Simulation summary

Formula & Space group & Case & Method & Result & observed \\
\hline
Co2Pt2Ni & Imm2 & -2.25% biaxial strain in the (001) plane, other dimensions held & PBEsol & nearest-neighbor distance averaged over all atoms 2.430 Å; shortest Ni nearest-neighbour distance 2.336 Å; maximum first-shell bond length around nickel 2.965 Å & - \\
GeIn$_2$S$_4$ & I$\bar{4}$m2, No. 119 & in the GeBi$_2$S$_4$ lattice & r2SCAN & nearest-neighbor distance averaged over all atoms 2.595 Å; average nearest-neighbor distance at the 6-coordinate In site 2.722 Å & - \\
2H-NbS2 & P63/mmc & - & r2SCAN+D3(BJ) & nearest-neighbor distance averaged over all atoms 2.470 Å; unit-cell parameter a 3.331 Å; shortest Nb nearest-neighbor distance 2.470 Å & a = 3.31, c = 11.89 Å (2H) \\
CuCo$_3$Zr$_8$ & C222, No. 21 & (010)-plane biaxial strain: +1%, cell clamped out of plane & r2SCAN & nearest-neighbor distance averaged over all atoms 2.713 Å; shortest Zr nearest-neighbour distance 2.679 Å; maximum first-shell bond length around zirconium 3.530 Å & - \\
Ni$_4$PdCoFe$_2$ & P4/mmm, No. 123 & in the Fe$_2$PtPdNi$_4$ lattice & PBEsol & nearest-neighbor distance averaged over all atoms 2.521 Å; average nearest-neighbor distance at the 12-coordinate Co site 2.526 Å & - \\
CoIr$_2$Zr & P4/mmm, No. 123 & (100)-plane biaxial strain: -3.6%, cell clamped out of plane & r2SCAN & nearest-neighbor distance averaged over all atoms 2.640 Å; shortest Zr nearest-neighbour distance 2.640 Å; maximum first-shell bond length around zirconium 2.706 Å & - \\
PtNiPd$_2$Ge$_2$ & P$\bar{4}$m2, No. 115 & in the Pd$_2$CoNiGe$_2$ lattice & r2SCAN & nearest-neighbor distance averaged over all atoms 2.376 Å; average nearest-neighbor distance at the 8-coordinate Pt site 2.479 Å & - \\
Al$_5$CuPtAg & P4mm, No. 99 & +1.5% strain along [001], no Poisson relaxation & r2SCAN & nearest-neighbor distance averaged over all atoms 2.685 Å; shortest Pt nearest-neighbour distance 2.657 Å; maximum first-shell bond length around platinum 2.829 Å & - \\
SnGeTe$_3$ & P$\bar{3}$1m, No. 162 & (0001)-plane biaxial strain: -3%, cell clamped out of plane & r2SCAN+rVV10 & nearest-neighbor distance averaged over all atoms 2.633 Å; shortest Sn nearest-neighbour distance 3.046 Å; maximum first-shell bond length around tin 3.046 Å & - \\
ZnPdRuBa$_2$ & Imm2, No. 44 & in the Ca$_2$RuPdZn lattice & r2SCAN & nearest-neighbor distance averaged over all atoms 2.705 Å; average nearest-neighbor distance at the 15-coordinate Ba site 3.308 Å & - \\
ordered W$_{0.5}$Mo$_{0.5}$PAs & Cm, No. 8 & (010)-plane biaxial strain: +2.25%, cell clamped out of plane & r2SCAN & nearest-neighbor distance averaged over all atoms 2.386 Å; shortest As nearest-neighbour distance 2.328 Å; maximum first-shell bond length around arsenic 2.703 Å & - \\
ordered GeS$_{0.25}$Te$_{0.75}$ & R3m, No. 160 & (0001)-plane biaxial strain: +1%, cell clamped out of plane & HSE06 & nearest-neighbor distance averaged over all atoms 2.630 Å; shortest Ge nearest-neighbour distance 2.460 Å; maximum first-shell bond length around germanium 3.227 Å & - \\
ScTiCu2Si2 & P21/m & on the lattice of ZrScCu2Si2 & r2SCAN & nearest-neighbor distance averaged over all atoms 2.506 Å; average nearest-neighbor distance at the 16-coordinate Ti site 3.001 Å & - \\
Ti2Nb5 & C2/m & on the lattice of Ti2Mo5 & r2SCAN & nearest-neighbor distance averaged over all atoms 2.701 Å; mean first-shell distance at the Nb site 2.888 Å & - \\
RuCo$_4$Cu$_3$ & Cm, No. 8 & in the Rh$_3$Co$_4$Ru lattice & PBEsol & nearest-neighbor distance averaged over all atoms 2.488 Å; average nearest-neighbor distance at the 12-coordinate Cu site 2.572 Å & - \\
Ge2PbC2 & Ima2 & on the lattice of Ge2SnC2 & r2SCAN & nearest-neighbor distance averaged over all atoms 1.957 Å; average nearest-neighbor distance at the 3-coordinate Pb site 2.639 Å & - \\
FeLuNO & P4/mmm, No. 123 & moments aligned ↑↑↓↓ & PBEsol & nearest-neighbor distance averaged over all atoms 2.144 Å & - \\
Pt$_2$Mg & Fd$\bar{3}$m, No. 227 & in the MgNi$_2$ lattice & r2SCAN & nearest-neighbor distance averaged over all atoms 2.519 Å; average nearest-neighbor distance at the 6-coordinate Pt site 2.382 Å & - \\
BiAuSrSe$_3$ & P2$_1$/m, No. 11 & in the BaAuBiSe$_3$ lattice & PBEsol & nearest-neighbor distance averaged over all atoms 2.827 Å; average nearest-neighbor distance at the 10-coordinate Sr site 3.441 Å & - \\
LaAuSe2 & Pnnm & on the lattice of LaAuS2 & HSE06 & nearest-neighbor distance averaged over all atoms 2.565 Å; mean first-shell distance at the Se site 2.446 Å & - \\
PtCu5Al4 & P3m1 & -3.6% biaxial strain in the (0001) plane, other dimensions held & r2SCAN & nearest-neighbor distance averaged over all atoms 2.534 Å; shortest Al nearest-neighbour distance 2.501 Å; maximum first-shell bond length around aluminum 2.814 Å & - \\
Mo2GaC MAX phase & P63/mmc & -2.4% uniaxial strain along [0001], other dimensions held & r2SCAN & nearest-neighbor distance averaged over all atoms 2.256 Å; shortest Ga nearest-neighbour distance 2.702 Å; maximum first-shell bond length around gallium 3.063 Å & - \\
Al3B2As5 & Imm2 & on the lattice of Ga3B2As5 & HSE06 & nearest-neighbor distance averaged over all atoms 2.203 Å; average nearest-neighbor distance at the 4-coordinate Al site 2.425 Å & - \\
B2CSe & I-42d & on the lattice of B2CS & HSE06 & nearest-neighbor distance averaged over all atoms 1.705 Å; average nearest-neighbor distance at the 4-coordinate Se site 1.997 Å & - \\